DFT results

## non-crystalline HfO₂ with 6.7 surface OH groups per square nanometer, reaction [C7H17NO2Si]H* + Hf(NMe2)4 → [C7H17NO2Si]Hf(NMe2)3* + HNMe2 (Hf(NMe2)4 = tetrakis(dimethylamido)hafnium) at a full inhibitor layer of (3-aminopropyl)triethoxysilane (bound by APTES + H* → SiC7H18NO2* + C2H6O; 1.7 per nm²), less one molecule per cell,, 1.19 nm² periodic slab, gas held at 10 Pa
transition-state theory on HSE06-D3(BJ)//r²SCAN+rVV10 results
remark: not checked against measurements; one patch of a glass that a learned potential made; the reference layer relaxed to a lower form; with estimated vibrations
log10 of the rate constant of the reaction from the adsorbed state in s⁻¹ (250 °C): -3.1

## non-crystalline Al₂O₃ with 7.2 surface OH groups per square nanometer, MoCl5 adsorbed on a full inhibitor layer of phenylphosphonic acid (bound by PhPO3H2 + OH* → PC6H6O3* + H2O; 3.6 per nm²), less one molecule per cell,, 1.11 nm² periodic slab, gas held at 10 Pa
transition-state theory on r²SCAN+rVV10 results
remark: not checked against measurements; one patch of a glass that a learned potential made; the reference layer relaxed to a lower form; the slab has a lower form; with estimated vibrations
log10 of the equilibrium fractional coverage by the intact molecule, ignoring reactions (400 °C): -6.7

## clean Ru(0001), reaction Ru(C6H6)(chd) → Ru(chd)* + C6H6* (Ru(C6H6)(chd) = (benzene)(1,3-cyclohexadiene)ruthenium) at a full inhibitor layer of bis(dimethylamino)dimethylsilane (bound by SiMe2(NMe2)2 → SiC6H17N2* + ½ H2; 1.9 per nm²), 1.57 nm² periodic slab, gas held at 10 Pa
transition-state theory on rev-vdW-DF2//r²SCAN+rVV10 results
remark: not checked against measurements; from a constrained structure, not a true saddle; the inhibitors move aside, over an unknown barrier; the top may be a constrained point on the way into the layer; with estimated vibrations
log10 of the net rate per site in s⁻¹, ignoring competing reactions (150 °C): -11.3
log10 of the net rate per site in s⁻¹, ignoring competing reactions (250 °C): -9.5

## bare Co(0001), reaction C4H7O* + H2O → butanal + OH* at a full inhibitor layer of butanal (bound by butanal → C4H7O* + ½ H2; 6.1 per nm²), 1.47 nm² cell, gas at 10 Pa
transition-state theory on optB88-vdW//r²SCAN+rVV10 results
remark: r2SCAN+rVV10 missed its lab check on layers' densities and losses; a higher saddle may lie on the way; other bonds change too
log10 of the net rate per site in s⁻¹, ignoring competing reactions (150 °C): -14.5
log10 of the net rate per site in s⁻¹, ignoring competing reactions (250 °C): -11.6
log10 of the net rate per site in s⁻¹, ignoring competing reactions (350 °C): -9.7
log10 of the net rate per site in s⁻¹, ignoring competing reactions (450 °C): -8.2

## clean Cu(111), reaction CoCp(CO)2 → Co(C5H5)(CO)* + CO* (CoCp(CO)2 = dicarbonyl(cyclopentadienyl)cobalt) at a full inhibitor layer of butanethiol (bound by BuSH → C4H9S* + ½ H2; 6.1 per nm²), 1.48 nm² periodic slab, gas held at 10 Pa
transition-state theory on r²SCAN+rVV10 results
remark: not checked against measurements; from a constrained structure, not a true saddle; the inhibitors move aside, over an unknown barrier; the top may be a constrained point on the way into the layer; with estimated vibrations
log10 of the prefactor of the reaction from the adsorbed state in s⁻¹ (250 °C): 12.6
log10 of the rate constant of the reaction from the adsorbed state in s⁻¹ (250 °C): -37.9

## hydroxylated monoclinic ZrO₂(1̄11) with 4.5 bridging OH nm⁻², reaction O-H* + Ru(C6H6)(chd) → O-Ru(C6H6)(chd·H)* (Ru(C6H6)(chd) = (benzene)(1,3-cyclohexadiene)ruthenium), surface cell area 1.33 nm²
optB88-vdW//r²SCAN+rVV10 results
remark: not checked against measurements
reaction energy (from the separated reactants to the adsorbed products): -0.19 eV

## clean (100)-oriented TiN surface, MoO2Cl2 adsorbed on a full inhibitor layer of 1,2-ethanedithiol (bound by ethanedithiol → C2H5S2* + ½ H2; 3.4 per nm²), less one molecule per cell,, surface cell area 1.78 nm²
optB88-vdW//r²SCAN+rVV10 results
remark: not checked against measurements; the reference layer relaxed to a lower form
molecular adsorption energy (negative if bound): -2.85 eV

## clean Rh(111), reaction Ru(EtCp)2 → C14H17Ru* + H* (by C-H scission; Ru(EtCp)2 = bis(ethylcyclopentadienyl)ruthenium) at a full inhibitor layer of (dimethylamino)trimethylsilane (bound by SiMe3(NMe2) → SiC5H14N* + ½ H2; 2.0 per nm²), surface cell area 0.99 nm²
rev-vdW-DF2//r²SCAN+rVV10 results
remark: not checked against measurements; crowded by its periodic images; its electronic state is in doubt; r2SCAN+rVV10's magnetism here may be an artefact
activation barrier (from the adsorbed state): 1.06 eV

## CoSi₂(111) terminating in a Si-Co-Si sandwich layer, without adsorbates, reaction MoO2Cl2 → MoO2Cl* + Cl* at a full inhibitor layer of butanethiol (bound by BuSH → C4H9S* + H*; 3.6 per nm²), less one molecule per cell,, surface cell area 1.10 nm²
r²SCAN+rVV10 results
reacting Mo-Cl distance at the transition state: 2.88 Å
reacting Mo-Si distance at the transition state: 3.25 Å
reacting Cl-Si distance at the transition state: 3.16 Å

## amorphous TiO2 with 4.1 OH per nm², carrying the product of O-H* + Mo(cht)(CO)3 → O-Mo(CO)3(cht·H)*, reaction Mo(CO)3(cht·H)* + H2 → MoH(CO)3(cht·H)* + H* (with that H on an atom that held the fragment), 1.46 nm² cell, gas at 10 Pa
transition-state theory on rev-vdW-DF2//r²SCAN+rVV10 results
remark: not checked against measurements; a higher saddle may lie on the way; one patch of a glass that a learned potential made; the product can fall back, so it assumes a further step that takes 1 s; with estimated vibrations
log10 of the net rate per site in s⁻¹, ignoring competing reactions (150 °C): -8.7
log10 of the net rate per site in s⁻¹, ignoring competing reactions (250 °C): -8.2
log10 of the net rate per site in s⁻¹, ignoring competing reactions (350 °C): -7.8
log10 of the net rate per site in s⁻¹, ignoring competing reactions (450 °C): -7.6

## methylated amorphous SiO2 (a model of SiOCH), with 2.8 Si-CH3 and 1.4 OH per nm², carrying the product of O-H* + Ru(EtCp)(NC4H4) → O-Ru(EtCp)* + pyrrole, reaction Ru(EtCp)* + H2 → RuH* + EtCpH, 1.45 nm² periodic slab, gas held at 10 Pa
transition-state theory on ωB97M-V//r²SCAN+rVV10 results
remark: not checked against measurements; from a constrained structure, not a true saddle; one patch of a glass that a learned potential made; the reference surface relaxed to a lower form; the slab may have a lower form; with estimated vibrations
log10 of the reaction probability per collision (250 °C): -25.7

## OH-covered wurtzite CoO(0001) (5.7 bridging OH/nm²) as a model for the native oxide on Co, HfCl4 adsorbed on a full inhibitor layer of butylphosphonic acid (bound by BuPO3H2 → PC4H10O3* + H*; 2.8 per nm²), surface cell area 1.40 nm²
optB88-vdW//r²SCAN+rVV10 results
remark: not checked against measurements; it binds more strongly between the inhibitors; this method nearly closes the oxide's gap
molecular adsorption energy (negative if bound): -1.64 eV

## amorphous MoO3 with 4.1 OH per nm² (a model of molybdenum's native oxide), carrying the product of Ru(cymene)(chd) → Ru(cymene)* + chd, reaction Ru(cymene)* + H2 → Ru(H2)* + cymene, 1.46 nm² cell
rev-vdW-DF2//r²SCAN+rVV10 results
remark: not checked against measurements; a lower path may exist; from a constrained structure, not a true saddle; includes a rearrangement of the surface; one patch of a glass that a learned potential made; the precursor's own reaction is doubtful
activation barrier (from the adsorbed state): 1.26 eV

## clean W(110), reaction Mo(cht)(CO)3 → C10H7MoO3* + H* (by C-H scission; Mo(cht)(CO)3 = tricarbonyl(cycloheptatriene)molybdenum) at a full inhibitor layer of butanethiol (bound by BuSH → C4H9S* + ½ H2; 6.1 per nm²), less one molecule per cell,, 1.48 nm² periodic slab, gas held at 10 Pa
transition-state theory on r²SCAN+rVV10 results
remark: not checked against measurements; the inhibitors move aside, over an unknown barrier; the reference layer relaxed to a lower form; with estimated vibrations
log10 of the prefactor of the reaction from the adsorbed state in s⁻¹ (250 °C): 9.4

## clean Pt(111), MoO2Cl2 adsorbed on a full inhibitor layer of pyridine (bound by pyridine → C5H4N* + ½ H2; 4.2 per nm²), 1.67 nm² periodic slab, gas held at 10 Pa
transition-state theory on rev-vdW-DF2//r²SCAN+rVV10 results
remark: not checked against measurements; the adsorbed precursor is ionized, so this holds only at about one per cell; with estimated vibrations
log10 of the equilibrium fractional coverage by the intact molecule, ignoring reactions (400 °C): -7.1

## a-Si₂N₂O with NH₂, OH and NH surface densities of 1.7, 3.4 and 3.4 nm⁻², reaction Mo(PhEt)2 → Mo(PhEt)* + PhEt (Mo(PhEt)2 = bis(ethylbenzene)molybdenum), surface cell area 1.18 nm²
HSE06-D3(BJ)//r²SCAN+rVV10 results
remark: r2SCAN+rVV10 missed its lab check on barriers; a lower path may exist; a spin crossing wasn't calculated; a structure isn't fully relaxed; crowded by its periodic images; its edge-sharing tetrahedra may be unusually reactive; one patch of a glass that a learned potential made; the products lie above the transition state; the saddle may be that of another motion; the slab has a lower form
activation barrier (from the adsorbed state): 3.07 eV
transition-state energy (relative to the separated reactants): 1.99 eV